Computed values

crystal	system	method	remark	result
α-cristobalite SiO2(101) slab bearing 4.9 single silanols (≡Si-OH) per square nanometer of surface	band of the antisymmetric B-O stretch of OH bonded to B (one mode per cell) at the reacting site before the step B-O-H* + HfCl4 → B-O-HfCl3* + HCl (earlier: BCl3 binds at O-H and loses Cl as HCl, then H2O replaces the grafted group's Cl with OH, releasing HCl (twice)), cell covering 1.6 square nanometres	PBEsol	not checked against measurements	absolute IR intensity A per cell (E-field perpendicular to the surface) 11 km/mol
a-InGaZnO4 terminated by OH at an areal density of 6.9 nm⁻²	band of the O-H stretch of OH bonded to Ga and Ti (one mode per cell) at the reacting site after the step O-H* + TiCl4 → O-TiCl3* + HCl, cell covering 1.2 square nanometres	r2SCAN+rVV10	not checked against measurements; one small patch, and a learned potential made the glass; the product may have lower forms	absolute IR intensity A per cell (E-field perpendicular to the surface) 28 km/mol
pristine Si(001)(2×1)	band of the antisymmetric Ge-H stretch of GeH2 bonded to two Ge (mixed with the Ge-H stretch of GeH2 bonded to Ge; one mode per cell) at the reacting site after the step Ge2H6(g) → Ge2H5* + H* (at the two atoms of one dimer (bare Ge and bare Ge)), cell covering 2.4 square nanometres	PBEsol	not checked against measurements; the product may have lower forms; rough, from few k-points	IR band intensity per simulation cell (sum over both field directions parallel to the surface) 58 km/mol
β-Si3N4(0001) functionalized with NH2 at 6.0/nm² and NH at 6.0/nm²	band of the N-C stretch of CH2 bonded to C and N (mixed with the C-C stretch of CH3 bonded to C; rock of CH3 bonded to C; the lower in wavenumber of 2 such; one mode per cell) at the reacting site before the step N-Hf(NH2)(NEtMe)2* + NH3 → N-Hf(NH2)2(NEtMe)* + HNEtMe (earlier: Hf(NEtMe)4 binds at N-H and loses NEtMe as HNEtMe, then NH3 replaces the grafted group's NEtMe with NH2, releasing HNEtMe), cell covering 1.5 square nanometres	PBEsol	not checked against measurements; rough, from few k-points	IR band intensity per simulation cell (sum over both field directions parallel to the surface) 7.8 km/mol
bare (0001)-oriented Ru	band of the umbrella of CH3 bonded to N (mixed with the antisymmetric deformation of CH3 bonded to Si; 2 modes per cell) at the reacting site after the step SiMe3* → SiMe2* + Me* (earlier: SiMe3(NMe2) dissociates at its bond to NMe2), cell covering 1.0 square nanometres	r2SCAN+rVV10	not checked against measurements; the product may have lower forms	absolute IR intensity A per cell (E-field perpendicular to the surface) 1.7 km/mol